Simulation summary

At the BEEF-vdW + harmonic transition-state theory on rescaled rev-vdW-DF2 geometries and vibrations level, outward diffusion of C at the Si-terminated C54-TiSi2(111) surface (axes a < b < c, 1.5 C atoms/nm², from its most stable site up to 2.15 Å deep to that on the surface) (remark: not checked against measurements; the clean surface is partly reconstructed; a host atom moved far off its site) shows a log₁₀[k(200 °C)/s⁻¹] of 6.5, a log₁₀[k(300 °C)/s⁻¹] of 7.7 and a log₁₀[k(400 °C)/s⁻¹] of 8.5.